Formula & Space group & Method & D$_{calc}$ [g/cm^3] & Average nearest-neighbor distance ⟨d$_{NN}$⟩ [Å] & Unit-cell edge length a [Å] & Unit cell dimension b [Å] & Cell length c [Å] & Angle between the a and c axes of the conventional cell [degrees] & measured \\
\hline
BaSi$_2$O$_5$ & C2/m & DFT (PBEsol) & 5.016 & 1.823 & 15.32 & 3.635 & 9.794 & 95.19 & BaSi2O5 (amorphous): density = 3.734 g/cm³ \\